aqueous [Cd(H2O)7]²⁺, capped trigonal prismatic, singlet
functional: ωB97M-V/SMD//B3LYP-D4 with no outer waters
HOMO energy level (E$_{HOMO}$): -11.826 eV
E$_{LUMO}$ (possibly a diffuse state): 0.205 eV
ΔG$_{solv}$ (implicit solvent): -905.4 kJ/mol
dipole moment about the center of mass: 5.00 D